According to the study of a defect (r2SCAN+rVV10, against HSE06's band edges), interstitial Co in WSe2 in P63/mmc has a formation energy of the defect with the Fermi level at mid-gap, under growth conditions that favour it of 2.13 eV and an interstitial formation energy at mid-gap (elemental reference) of 2.13 eV. At the the study of a defect (r2SCAN+rVV10, against HSE06's band edges, with one trapped carrier's self-interaction removed) level, Cu substituting for Hg in HgZn2Se3 in Cc shows a formation energy of the defect with the Fermi level at mid-gap, under growth conditions that favour it of 0.31 eV and a defect formation energy at mid-gap on the lowest-energy site under the most favorable growth conditions of 0.31 eV.